When interstitial O near the a-HfO<sub>2</sub>/a-InGaZnO<sub>4</sub> interface (1.1 Å into the amorphous HfO2 from interface 2, bonded to 1 Hf + 1 O + 1 Zn at charge +2, bonded to 3 Hf at charge -2) is calculated with TASK (remark: one site in one model; a metastable level in HSE06; the same calculation in HSE06 missed its lab check), the Fermi level above the amorphous InGaZnO<sub>4</sub> VBM at which charge states 0 and -1 have equal formation energy is 1.85 eV. We ran hybrid DFT (HSE06) on nitrogen substituting for oxygen near the interface of amorphous Al<sub>2</sub>O<sub>3</sub> on amorphous InGaZnO<sub>4</sub> (at a depth of 2.5 Å in amorphous InGaZnO<sub>4</sub> from interface 1) (remark: one site in one model; one charge is only metastable; the glass itself may hold the carrier; includes a wider rearrangement of the stack; its depth differs with its charge; this method missed its lab check) and found that its Fermi level above the amorphous InGaZnO<sub>4</sub> VBM at which charge states +4 and +3 have equal formation energy is 3.43 eV. We ran DFT (r2SCAN) on interstitial O near the a-SiO<sub>2</sub>/a-InGaZnO<sub>4</sub> interface (1.2 Å into the amorphous InGaZnO4 from interface 1, bonded to 1 In + 1 O at charge +2, bonded to 2 Ga + 1 In at charge -2) (remark: one site in one model; a metastable level in HSE06; the glass itself may hold the carrier; not converged with the cell's size; the same calculation in HSE06 missed its lab check) and found that its Fermi level above the amorphous InGaZnO<sub>4</sub> VBM at which charge states -1 and -2 have equal formation energy is 0.76 eV.